{"formula": "Gd1 H1 Te1", "sg": "P-6m2", "xc": "DFT (r2SCAN)", "5d orbital population per Gd atom (occupied states)": 2.1, "4f orbital population per Gd atom (occupied states)": 7.1, "centroid of the occupied Gd 4f PDOS (E_VBM = 0) [eV]": -4.77, "1s orbital population per H atom (occupied states)": 1.2, "centroid of the occupied H 1s PDOS (E_VBM = 0) [eV]": -3.09, "5s orbital population per Te atom (occupied states)": 1.6}
{"formula": "C8H4Cl2N2", "sg": "C2/c", "xc": "r2SCAN+rVV10", "2p orbital population per C atom (occupied states)": 2.7, "centroid of the occupied C 2p PDOS (E_VBM = 0) [eV]": -4.82, "1s orbital population per H atom (occupied states)": 0.7, "centroid of the occupied H 1s PDOS (E_VBM = 0) [eV]": -5.24, "2p orbital population per N atom (occupied states)": 3.5, "centroid of the occupied N 2p PDOS (E_VBM = 0) [eV]": -3.85}
{"formula": "Cu1 Pd1 Y1", "sg": "Cmcm", "xc": "DFT (r2SCAN)", "4d orbital population per Y atom (occupied states)": 2.0, "Y 4d-band center vs. E_F (occupied states) [eV]": -2.48, "4d orbital population per Pd atom (occupied states)": 9.3, "Pd 4d-band center vs. E_F (occupied states) [eV]": -3.58, "3d orbital population per Cu atom (occupied states)": 9.8, "Cu 3d-band center vs. E_F (occupied states) [eV]": -2.76}
{"formula": "beta-copper(I) iodide", "sg": "P-3m1", "xc": "r2SCAN+rVV10", "3d orbital population per Cu atom (occupied states)": 9.9, "centroid of the occupied Cu 3d PDOS (E_VBM = 0) [eV]": -1.77, "5p orbital population per I atom (occupied states)": 5.4, "centroid of the occupied I 5p PDOS (E_VBM = 0) [eV]": -3.53}
{"formula": "As1 La2 Pt4 Sb3", "sg": "P-4m2", "xc": "DFT (r2SCAN)", "4p orbital population per As atom (occupied states)": 3.5, "As 4p-band center vs. E_F (occupied states) [eV]": -4.23}
{"formula": "Ga1 Mg2 N4 Ta1", "sg": "Pmn21", "xc": "DFT (r2SCAN)", "4s orbital population per Ga atom (occupied states)": 0.8, "centroid of the occupied Ga 4s PDOS (E_VBM = 0) [eV]": -7.82, "4p orbital population per Ga atom (occupied states)": 1.0, "centroid of the occupied Ga 4p PDOS (E_VBM = 0) [eV]": -3.01, "5d orbital population per Ta atom (occupied states)": 2.8, "centroid of the occupied Ta 5d PDOS (E_VBM = 0) [eV]": -2.71}
{"formula": "Ga1 Sn1 V4", "sg": "P4/mmm", "xc": "DFT (r2SCAN)", "5s orbital population per Sn atom (occupied states)": 1.4, "Sn 5s-band center vs. E_F (occupied states) [eV]": -8.27, "5p orbital population per Sn atom (occupied states)": 3.0, "Sn 5p-band center vs. E_F (occupied states) [eV]": -3.54}
{"formula": "Fe2 In1 La2", "sg": "Immm", "xc": "DFT (r2SCAN)", "5d orbital population per La atom (occupied states)": 2.3, "La 5d-band center vs. E_F (occupied states) [eV]": -1.72, "4f orbital population per La atom (occupied states)": 0.2, "La 4f-band center vs. E_F (occupied states) [eV]": -1.11, "3d orbital population per Fe atom (occupied states)": 6.6, "Fe 3d-band center vs. E_F (occupied states) [eV]": -2.54}
{"formula": "C18H14N2O2S2", "sg": "P21/c", "xc": "r2SCAN+rVV10", "2p orbital population per C atom (occupied states)": 2.7, "centroid of the occupied C 2p PDOS (E_VBM = 0) [eV]": -5.70, "1s orbital population per H atom (occupied states)": 0.7, "centroid of the occupied H 1s PDOS (E_VBM = 0) [eV]": -6.29, "2p orbital population per O atom (occupied states)": 4.1, "centroid of the occupied O 2p PDOS (E_VBM = 0) [eV]": -5.28}
{"formula": "Mn1 Sn2 Ti6", "sg": "P-62m", "xc": "DFT (r2SCAN)", "3d orbital population per Ti atom (occupied states)": 2.9, "Ti 3d-band center vs. E_F (occupied states) [eV]": -1.44, "3d orbital population per Mn atom (occupied states)": 5.9, "Mn 3d-band center vs. E_F (occupied states) [eV]": -2.04, "5s orbital population per Sn atom (occupied states)": 1.4, "Sn 5s-band center vs. E_F (occupied states) [eV]": -8.06}
{"formula": "As1 At1 Au1", "sg": "P-1", "xc": "r2SCAN+rVV10", "6p orbital population per At atom (occupied states)": 5.2, "centroid of the occupied At 6p PDOS (E_VBM = 0) [eV]": -2.37}
{"formula": "Al2 Ba1 Cu5", "sg": "Immm", "xc": "DFT (r2SCAN)", "5p orbital population per Ba atom (occupied states)": 6.0, "Ba 5p-band center vs. E_F (occupied states) [eV]": -13.13, "3d orbital population per Cu atom (occupied states)": 9.8, "Cu 3d-band center vs. E_F (occupied states) [eV]": -3.07, "3p orbital population per Al atom (occupied states)": 2.7, "Al 3p-band center vs. E_F (occupied states) [eV]": -2.62}
{"formula": "Ag2 Al7 Ca1 Sr2", "sg": "R-3m", "xc": "DFT (r2SCAN)", "4d orbital population per Ag atom (occupied states)": 9.8, "Ag 4d-band center vs. E_F (occupied states) [eV]": -5.65, "3p orbital population per Al atom (occupied states)": 2.6, "Al 3p-band center vs. E_F (occupied states) [eV]": -2.74}
{"formula": "Mn1 Na2 Se2", "sg": "Ibam", "xc": "r2SCAN+rVV10", "3d orbital population per Mn atom (occupied states)": 5.4, "centroid of the occupied Mn 3d PDOS (E_VBM = 0) [eV]": -2.32, "4p orbital population per Se atom (occupied states)": 5.2, "centroid of the occupied Se 4p PDOS (E_VBM = 0) [eV]": -1.98}
{"formula": "Y2MoRu5B2", "sg": "P4/mbm", "xc": "DFT (r2SCAN)", "4d orbital population per Y atom (occupied states)": 2.1, "Y 4d-band center vs. E_F (occupied states) [eV]": -2.55, "4d orbital population per Mo atom (occupied states)": 5.0, "Mo 4d-band center vs. E_F (occupied states) [eV]": -2.97, "4d orbital population per Ru atom (occupied states)": 7.3, "Ru 4d-band center vs. E_F (occupied states) [eV]": -2.41}
{"formula": "Ag1 O8 W2 Y1", "sg": "P-1", "xc": "DFT (r2SCAN)", "2p orbital population per O atom (occupied states)": 4.8, "centroid of the occupied O 2p PDOS (E_VBM = 0) [eV]": -4.12}
{"formula": "C27H28AsI2PPd", "sg": "P1", "xc": "r2SCAN+rVV10", "4d orbital population per Pd atom (occupied states)": 9.2, "centroid of the occupied Pd 4d PDOS (E_VBM = 0) [eV]": -2.32, "2p orbital population per C atom (occupied states)": 3.1, "4s orbital population per As atom (occupied states)": 1.3, "centroid of the occupied As 4s PDOS (E_VBM = 0) [eV]": -10.68, "4p orbital population per As atom (occupied states)": 2.7}
{"formula": "Al1 C2 Cr4 Ga1", "sg": "P-6m2", "xc": "DFT (r2SCAN)", "3p orbital population per Al atom (occupied states)": 2.2, "Al 3p-band center vs. E_F (occupied states) [eV]": -3.72, "2p orbital population per C atom (occupied states)": 3.2, "C 2p-band center vs. E_F (occupied states) [eV]": -4.92}
{"formula": "Pu1 Sn2", "sg": "I41/amd", "xc": "DFT (r2SCAN)", "6d orbital population per Pu atom (occupied states)": 2.6, "Pu 6d-band center vs. E_F (occupied states) [eV]": -3.06, "5f orbital population per Pu atom (occupied states)": 5.5, "Pu 5f-band center vs. E_F (occupied states) [eV]": -0.89, "5s orbital population per Sn atom (occupied states)": 1.3, "Sn 5s-band center vs. E_F (occupied states) [eV]": -7.09}
{"formula": "Ir4 Mg1 Sc3", "sg": "R-3m", "xc": "DFT (r2SCAN)", "3d orbital population per Sc atom (occupied states)": 1.9, "Sc 3d-band center vs. E_F (occupied states) [eV]": -2.70, "5d orbital population per Ir atom (occupied states)": 8.2, "Ir 5d-band center vs. E_F (occupied states) [eV]": -2.63}
{"formula": "Hf1 Sc1 Zr2", "sg": "R3m", "xc": "DFT (r2SCAN)", "3d orbital population per Sc atom (occupied states)": 1.8, "Sc 3d-band center vs. E_F (occupied states) [eV]": -1.05, "5d orbital population per Hf atom (occupied states)": 3.0, "Hf 5d-band center vs. E_F (occupied states) [eV]": -1.52, "4d orbital population per Zr atom (occupied states)": 3.1, "Zr 4d-band center vs. E_F (occupied states) [eV]": -1.34}
{"formula": "LaHO", "sg": "P4/nmm", "xc": "DFT (r2SCAN)", "1s orbital population per H atom (occupied states)": 1.2, "centroid of the occupied H 1s PDOS (E_VBM = 0) [eV]": -1.38}
{"formula": "G-lanthanum disilicate", "sg": "P21/c", "xc": "DFT (r2SCAN)", "2p orbital population per O atom (occupied states)": 5.0, "centroid of the occupied O 2p PDOS (E_VBM = 0) [eV]": -1.90}
{"formula": "Hf3 Mn2 S8", "sg": "C2/m", "xc": "DFT (r2SCAN)", "3d orbital population per Mn atom (occupied states)": 5.3, "centroid of the occupied Mn 3d PDOS (E_VBM = 0) [eV]": -3.01, "5d orbital population per Hf atom (occupied states)": 2.6, "3p orbital population per S atom (occupied states)": 4.8, "centroid of the occupied S 3p PDOS (E_VBM = 0) [eV]": -3.11}